BaCa2Pd (Cmcm); r²SCAN; unscreened free-carrier plasma energy ħω_p: 2.31 eV; smallest principal value of unscreened ħω_p: 2.22 eV; energy of the lowest plasmon mode: 8.40 eV; −ε<sub>1</sub>/ε<sub>2</sub> at 633 nm: 0.73; solar absorptance α<sub>s</sub> (opaque): 40 %; fraction of daylight transmitted by a 10-nm-thick film: 50 %
tetragonal Pr<sub>2</sub>Pd<sub>2</sub>In (P4/mbm); r²SCAN; shear modulus μ: 29.6 GPa; modulus of elasticity in tension: 79.1 GPa; Poisson's coefficient ν: 0.34; density: 8.36 g/cc; B: 81.0 GPa; universal anisotropy index (5G_V/G<sub>R</sub> + K<sub>V</sub>/K<sub>R</sub> − 6): 0.56
orthorhombic BaNi<sub>2</sub>Rh (Pmmn); r²SCAN; interband part of Im ε(ω) at a photon energy of 3 eV: 13; interband part of Im ε(ω) at a photon energy of 5 eV: 4.9
orthorhombic MnInSn<sub>2</sub>Se<sub>5</sub> (Cmc2<sub>1</sub>); r2SCAN+rVV10; first-neighbor distance r(In–Se): 2.56 Å; first-neighbor distance r(Mn–Se): 2.57 Å; first-neighbor distance r(Sn–Se): 2.72 Å
tetragonal La<sub>2</sub>Co<sub>4</sub>GeSi<sub>3</sub> (P4mm); r²SCAN; ρλ along the worst axis: 18.7 ×10⁻¹⁶ Ω m²
MnIr4Al3 (Pmmm); r²SCAN; bulk modulus B<sub>0</sub>: 241 GPa
monoclinic Ba<sub>3</sub>Mg<sub>4</sub>Ag<sub>2</sub> (C2/m); r²SCAN; spectral width of the hyperbolic regime: 0.00 eV; average interband ε₂ between 800 and 2500 nm: 32
cubic Cr<sub>3</sub>RhN (Pm-3m); r²SCAN; average volume of chromium atoms by Bader partitioning: 10.2 Å³; average volume of rhodium atoms by Bader partitioning: 20.6 Å³; average volume of nitrogen atoms by Bader partitioning: 9.2 Å³
monoclinic Ba<sub>2</sub>Au<sub>2</sub>Bi<sub>3</sub> (C2/m); r2SCAN+rVV10; interband part of Im ε(ω) at a photon energy of 3 eV: 13; interband part of Im ε(ω) at a photon energy of 5 eV: 6.7
orthorhombic PaU<sub>2</sub>O<sub>8</sub> (Pmma); r²SCAN; conduction-band effective mass along b: 20 m0
monoclinic FrNbBr<sub>6</sub> (C2/c); r2SCAN+rVV10; energy above the ground-state hull: 0.0 meV/atom; density: 4.98 g/cc; spin-orbit-corrected formation energy per atom: -1.314 eV/atom
orthorhombic Cu<sub>4</sub>In (Imma); r²SCAN; real permittivity ε′ at 633 nm: -10; imaginary permittivity ε″ at 633 nm: 6.9
orthorhombic Cs<sub>2</sub>Li<sub>3</sub>GaSe<sub>4</sub> (Ibam); r2SCAN+rVV10; Cs 5p electron count per atom (filled states): 6.0; VBM-referenced center of mass of the occupied Cs 5p partial DOS: -7.83 eV; Ga 4s electron count per atom (filled states): 1.0; VBM-referenced center of mass of the occupied Ga 4s partial DOS: -6.44 eV; Ga 4p electron count per atom (filled states): 1.8; Se 4p electron count per atom (filled states): 5.1
cubic ordered Ta<sub>0.5</sub>Nb<sub>0.5</sub>W (F-43m); r²SCAN; density of electronic states at ε<sub>F</sub>: 0.73 per eV per atom
orthorhombic C<sub>6</sub>H<sub>4</sub>Cu<sub>2</sub>N<sub>2</sub>S<sub>2</sub> (Ama2); r2SCAN+rVV10 (remark: elastically unstable); density: 2.53 g/cc
tetragonal Pd<sub>2</sub>RhSb (P4/mmm); r²SCAN; D(E<sub>F</sub>) with spin-orbit interaction: 0.31 per eV per atom